We ran DFT (r2SCAN) on Ni2GaAl3 (space group P-4m2) and found that its elastic constant C11 is 194 GPa, its elastic constant C12 is 86.9 GPa, its elastic constant C13 is 88.0 GPa, its elastic constant C33 is 194 GPa, its elastic constant C44 is 56.1 GPa and its elastic constant C66 is 53.7 GPa.
We ran DFT (r2SCAN) on Sc5TaN6 (space group C2/m) and found that its elastic constant C46 is 2.6 GPa.
We ran DFT (r2SCAN) on intermetallic Mn2VAl (space group Fm-3m, cubic) and found that its elastic constant C11 is 170 GPa, its elastic constant C12 is 74.9 GPa and its elastic constant C44 is 117 GPa.
We ran r²SCAN+rVV10 on PdBiSb (space group F-43m) and found that its elastic constant C11 is 141 GPa, its elastic constant C12 is 68.2 GPa and its elastic constant C44 is 14.6 GPa.
We ran r²SCAN+U on Cu2NiSnO4 (space group P2/m) and found that its elastic constant C44 is 24.2 GPa, its elastic constant C55 is 25.2 GPa, its elastic constant C66 is 63.8 GPa, its elastic constant C15 is 2.0 GPa, its elastic constant C25 is -1.2 GPa and its elastic constant C35 is -2.9 GPa.
When ordered Hf2In0.5Ga0.5P (space group P-6m2, hexagonal) is calculated with DFT (r2SCAN), the elastic constant C11 is 185 GPa, the elastic constant C12 is 80.7 GPa, the elastic constant C13 is 89.3 GPa, the elastic constant C33 is 194 GPa and the elastic constant C44 is 95.0 GPa.
When C20H20I3N4O2Re (space group P-1, triclinic) is calculated with r²SCAN+rVV10, the elastic constant C11 is 18.8 GPa, the elastic constant C12 is 9.9 GPa, the elastic constant C13 is 4.4 GPa, the elastic constant C22 is 12.5 GPa, the elastic constant C23 is 7.1 GPa and the elastic constant C33 is 22.3 GPa.
When La3Rh2Si4 (space group C2/m) is calculated with DFT (r2SCAN), the elastic constant C44 is 40.5 GPa, the elastic constant C55 is 60.4 GPa, the elastic constant C66 is 42.6 GPa, the elastic constant C15 is -13.9 GPa, the elastic constant C25 is -10.4 GPa and the elastic constant C35 is -20.8 GPa.
We ran DFT (r2SCAN) on CuBi2SbS5 (space group Cmc21, orthorhombic) and found that its elastic constant C44 is 21.4 GPa, its elastic constant C55 is 19.2 GPa and its elastic constant C66 is 10.6 GPa.
We ran DFT (r2SCAN) on CaNb3Se6 (space group P63/mcm) and found that its elastic constant C11 is 139 GPa, its elastic constant C12 is 39.2 GPa, its elastic constant C13 is 25.6 GPa, its elastic constant C33 is 81.3 GPa and its elastic constant C44 is 26.9 GPa.
When intermetallic V6WMo5 (space group Immm, orthorhombic) is calculated with DFT (r2SCAN), the elastic constant C44 is 43.4 GPa, the elastic constant C55 is 117 GPa and the elastic constant C66 is 42.8 GPa.
When barium tin sulfide (Ba2SnS4) (space group Pna21, orthorhombic) is calculated with r²SCAN+rVV10, the elastic constant C44 is 19.1 GPa, the elastic constant C55 is 11.6 GPa and the elastic constant C66 is 16.1 GPa.
We ran DFT (r2SCAN) on intermetallic Ca5MgPd6 (space group Immm, orthorhombic) and found that its elastic constant C44 is 28.2 GPa, its elastic constant C55 is 13.7 GPa and its elastic constant C66 is 28.0 GPa.
When La2O2(O2) (space group Immm) is calculated with DFT (r2SCAN), the elastic constant C11 is 219 GPa, the elastic constant C12 is 55.8 GPa, the elastic constant C13 is 80.2 GPa, the elastic constant C22 is 125 GPa, the elastic constant C23 is 62.3 GPa and the elastic constant C33 is 170 GPa.
We ran DFT (r2SCAN) on intermetallic CoNi2Al4 (space group R-3m, rhombohedral) and found that its elastic constant C11 is 309 GPa, its elastic constant C12 is 90.9 GPa, its elastic constant C13 is 75.8 GPa, its elastic constant C33 is 301 GPa, its elastic constant C44 is 108 GPa and its elastic constant C14 is -1.0 GPa.
We ran r²SCAN+rVV10 on cesium niobium chloride (Cs3Nb2Cl9) (space group P63/mmc, hexagonal) and found that its elastic constant C11 is 29.5 GPa, its elastic constant C12 is 11.5 GPa, its elastic constant C13 is 9.1 GPa, its elastic constant C33 is 35.0 GPa and its elastic constant C44 is 9.2 GPa.